Calculated properties

Calculations on substitutional Ti on the Hf site in baddeleyite-type HfO2 (net spin 0 μB at charge 0 and 1 μB at charge -1) with DD-r2SCAN (remark: the host also self-traps holes; such barriers missed their lab check, and real ones can be far lower) yield a hole capture barrier from Marcus theory (initial charge state -1) of 2.08 eV.